Relaxed structures from a DFT study of CHCHC(C)CHCH adsorbed on Si-terminated HfSi(210) (axes b < c < a)

They can include metastable forms and reference structures, such as a clean host or a free molecule. Learned potentials proposed many of the starting structures, and made any amorphous part.

A slab (C6H4Hf24Si24), relaxed in rev-vdW-DF2 with the first 20 atoms held:
58
Lattice="11.48 0 0 -4.7718 9.3161 0 0 0 22.5" pbc="T T F"
Si 0.788 1.233 6
Si 4.815 4.577 6
Si -1.598 5.891 6
Si 2.429 9.235 6
Hf 9.566 1.217 6.156
Hf 3.223 2.393 6.156
Hf 7.18 5.875 6.156
Hf 0.837 7.051 6.156
Hf 6.514 2.595 6.669
Hf 0.172 3.771 6.669
Hf 4.129 7.253 6.669
Hf -2.214 8.428 6.669
Si 4.923 0.411 6.825
Si 8.95 3.754 6.825
Si 2.537 5.069 6.825
Si 6.564 8.412 6.825
Si 2.329 3.303 8.543
Si 7.395 4.618 8.543
Si -0.057 7.961 8.543
Si 5.009 9.276 8.543
Hf 4.686 4.635 8.731
Hf -1.658 5.767 8.743
Hf 2.302 9.275 8.742
Hf 0.746 1.108 8.755
Hf 4.02 1.326 9.233
Hf 1.64 5.998 9.233
Si 6.455 2.534 9.349
Hf 9.197 2.507 9.328
Si 0.086 3.766 9.35
Hf 6.768 7.138 9.31
Si 4.057 7.193 9.39
Si -2.325 8.408 9.355
Si -0.098 2.099 11.241
Si 4.871 3.298 11.172
Hf 2.242 3.351 11.166
Hf 7.346 4.508 11.212
Hf -0.121 8.015 11.179
Hf 4.978 9.263 11.176
Si -2.515 6.807 11.275
Si 2.596 7.967 11.341
Hf 1.634 0.157 11.613
Hf 6.718 1.27 11.653
Hf -0.828 4.753 11.676
Hf 4.479 5.886 11.72
Si 4.006 1.218 12.068
Si 1.633 5.86 12.051
Si 6.706 7.405 12.152
Si 9.097 2.33 12.366
C 7.219 2.87 12.872
C -1.748 3.747 13.476
C 7.297 4.171 13.473
C 6.06 4.968 13.52
C 5.929 6.407 13.524
C 8.626 4.664 13.694
H 5.233 4.367 13.946
H -0.964 3.627 14.236
H -2.729 5.606 14.24
H 5.465 6.934 14.369

A slab (C6H4Hf24Si24), relaxed in rev-vdW-DF2 with the first 20 atoms held:
58
Lattice="11.48 0 0 -4.7718 9.3161 0 0 0 22.5" pbc="T T F"
Si 0.788 1.233 6
Si 4.815 4.577 6
Si -1.598 5.891 6
Si 2.429 9.235 6
Hf 9.566 1.217 6.156
Hf 3.223 2.393 6.156
Hf 7.18 5.875 6.156
Hf 0.837 7.051 6.156
Hf 6.514 2.595 6.669
Hf 0.172 3.771 6.669
Hf 4.129 7.253 6.669
Hf -2.214 8.428 6.669
Si 4.923 0.411 6.825
Si 8.95 3.754 6.825
Si 2.537 5.069 6.825
Si 6.564 8.412 6.825
Si 2.329 3.303 8.543
Si 7.395 4.618 8.543
Si -0.057 7.961 8.543
Si 5.009 9.276 8.543
Hf 0.755 1.102 8.725
Hf 4.693 4.639 8.726
Hf -1.662 5.767 8.761
Hf 2.292 9.28 8.759
Hf 4.019 1.327 9.213
Hf 1.636 5.994 9.245
Hf 6.777 7.138 9.231
Hf 9.195 2.502 9.334
Si 0.073 3.774 9.348
Si -2.316 8.407 9.336
Si 6.451 2.541 9.368
Si 4.05 7.193 9.371
Si 4.835 3.266 11.13
Si -0.074 2.044 11.161
Hf 2.22 3.349 11.17
Hf -0.164 8.003 11.19
Hf 4.963 9.194 11.166
Hf 7.278 4.537 11.327
Si -2.546 6.753 11.34
Si 2.546 7.994 11.378
Hf 1.615 0.1 11.604
Hf 6.71 1.323 11.701
Hf -0.842 4.691 11.712
Hf 4.37 5.865 11.684
Si 6.672 7.355 11.957
Si 3.978 1.204 12.062
Si 1.574 5.861 12.055
Si 9.171 2.301 12.23
C 7.404 2.918 12.898
C 5.725 5.341 13.361
C -1.426 3.34 13.566
C 7.728 4.013 13.774
H 5.027 6.099 13.832
H -0.471 3.105 14.043
C 9.099 4.157 14.183
C 6.705 4.929 14.226
H -2.137 4.824 15.02
H 6.836 5.4 15.21

A slab (C6H4Hf24Si24), relaxed in rev-vdW-DF2 with the first 20 atoms held:
58
Lattice="11.48 0 0 -4.7718 9.3161 0 0 0 22.5" pbc="T T F"
Si 0.788 1.233 6
Si 4.815 4.577 6
Si -1.598 5.891 6
Si 2.429 9.235 6
Hf 9.566 1.217 6.156
Hf 3.223 2.393 6.156
Hf 7.18 5.875 6.156
Hf 0.837 7.051 6.156
Hf 6.514 2.595 6.669
Hf 0.172 3.771 6.669
Hf 4.129 7.253 6.669
Hf -2.214 8.428 6.669
Si 4.923 0.411 6.825
Si 8.95 3.754 6.825
Si 2.537 5.069 6.825
Si 6.564 8.412 6.825
Si 2.329 3.303 8.543
Si 7.395 4.618 8.543
Si -0.057 7.961 8.543
Si 5.009 9.276 8.543
Hf 0.739 1.106 8.747
Hf 4.688 4.608 8.736
Hf -1.653 5.758 8.76
Hf 2.307 9.272 8.77
Hf 4.012 1.335 9.248
Hf 9.152 2.466 9.273
Si 0.06 3.752 9.342
Hf 1.653 5.989 9.273
Hf 6.799 7.146 9.271
Si 4.073 7.188 9.344
Si -2.299 8.408 9.326
Si 6.44 2.52 9.373
Hf 2.254 3.338 11.178
Hf 7.352 4.565 11.173
Hf -0.139 7.997 11.191
Hf 5.104 9.194 11.208
Si -0.121 2.149 11.287
Si 4.969 3.296 11.341
Si -2.511 6.755 11.315
Si 2.522 7.975 11.316
Hf 1.615 0.116 11.579
Hf -0.809 4.761 11.616
Hf 4.294 5.89 11.609
Hf 6.738 1.23 11.684
Si 3.997 1.185 12.082
Si 9.062 2.643 12.138
Si 1.543 5.793 12.068
Si 6.684 6.99 12.17
C 4.108 7.704 12.652
C 6.757 8.541 13.204
C 4.29 8.895 13.43
C 8.121 1.89 13.594
H -3.77 8.834 13.711
C 5.63 9.268 13.698
C 7.984 0.514 13.825
H 7.561 2.593 14.226
H 10.576 0.843 14.309
H 7.232 0.141 14.531

A slab (C6H4Hf24Si24), relaxed in rev-vdW-DF2 with the first 20 atoms held:
58
Lattice="11.48 0 0 -4.7718 9.3161 0 0 0 22.5" pbc="T T F"
Si 0.788 1.233 6
Si 4.815 4.577 6
Si -1.598 5.891 6
Si 2.429 9.235 6
Hf 9.566 1.217 6.156
Hf 3.223 2.393 6.156
Hf 7.18 5.875 6.156
Hf 0.837 7.051 6.156
Hf 6.514 2.595 6.669
Hf 0.172 3.771 6.669
Hf 4.129 7.253 6.669
Hf -2.214 8.428 6.669
Si 4.923 0.411 6.825
Si 8.95 3.754 6.825
Si 2.537 5.069 6.825
Si 6.564 8.412 6.825
Si 2.329 3.303 8.543
Si 7.395 4.618 8.543
Si -0.057 7.961 8.543
Si 5.009 9.276 8.543
Hf 0.766 1.088 8.724
Hf 4.694 4.645 8.728
Hf 2.288 9.286 8.75
Hf -1.655 5.756 8.762
Hf 4.02 1.321 9.228
Hf 1.638 6.001 9.248
Hf 6.772 7.143 9.249
Hf 9.193 2.494 9.328
Si 0.077 3.769 9.349
Si 4.035 7.207 9.341
Si 6.449 2.533 9.385
Si -2.317 8.39 9.362
Si -0.063 2.033 11.141
Si 4.846 3.286 11.139
Hf 4.953 9.197 11.135
Hf 2.228 3.347 11.17
Hf -0.153 7.989 11.194
Hf 7.298 4.539 11.343
Si -2.532 6.748 11.305
Si 2.542 8.012 11.358
Hf 1.625 0.105 11.633
Hf 4.367 5.893 11.611
Hf 6.743 1.356 11.742
Hf -0.768 4.706 11.696
Si 4.002 1.196 12.068
Si 1.613 5.857 12.069
Si 6.609 7.404 12.086
Si 9.231 2.227 12.269
C 7.514 2.971 12.936
C 6.128 5.755 13.026
C -1.28 3.164 13.59
H 5.146 5.656 13.604
C 7.977 4.119 13.684
C 7.333 5.371 13.734
H -0.291 2.914 13.98
C -2.097 4.12 14.146
H 7.934 6.165 14.199
H -1.796 4.799 14.952

A slab (C6H4Hf24Si24), relaxed in rev-vdW-DF2 with the first 20 atoms held:
58
Lattice="11.48 0 0 -4.7718 9.3161 0 0 0 22.5" pbc="T T F"
Si 0.788 1.233 6
Si 4.815 4.577 6
Si -1.598 5.891 6
Si 2.429 9.235 6
Hf 9.566 1.217 6.156
Hf 3.223 2.393 6.156
Hf 7.18 5.875 6.156
Hf 0.837 7.051 6.156
Hf 6.514 2.595 6.669
Hf 0.172 3.771 6.669
Hf 4.129 7.253 6.669
Hf -2.214 8.428 6.669
Si 4.923 0.411 6.825
Si 8.95 3.754 6.825
Si 2.537 5.069 6.825
Si 6.564 8.412 6.825
Si 2.329 3.303 8.543
Si 7.395 4.618 8.543
Si -0.057 7.961 8.543
Si 5.009 9.276 8.543
Hf 0.73 1.114 8.738
Hf -1.658 5.773 8.748
Hf 2.299 9.274 8.736
Hf 4.689 4.623 8.766
Hf 4.013 1.331 9.207
Hf 1.648 6.002 9.248
Hf 6.775 7.152 9.226
Hf 9.186 2.516 9.309
Si -2.326 8.426 9.33
Si 6.415 2.559 9.371
Si 0.084 3.782 9.358
Si 4.054 7.192 9.387
Si -0.094 2.079 11.237
Hf 2.282 3.346 11.18
Hf 7.255 4.564 11.212
Hf -0.181 7.99 11.182
Hf 4.943 9.216 11.187
Si -2.567 6.751 11.301
Si 2.533 7.972 11.37
Hf 1.563 0.074 11.605
Hf 6.652 1.267 11.63
Hf -0.869 4.716 11.687
Hf 4.342 5.939 11.768
Si 3.911 1.185 12.038
Si 6.627 7.302 12.002
Si 9.075 2.376 12.131
Si 1.545 5.856 12.057
Si 4.833 3.392 12.339
C 6.865 3.045 12.769
C 9.62 3.562 13.516
C 7.211 4.114 13.699
C 4.832 4.547 13.858
H -0.956 3.396 14.12
C 8.569 4.304 14.079
C 6.118 4.832 14.292
H 3.963 4.865 14.444
H 8.764 4.997 14.909
H 6.327 5.533 15.109
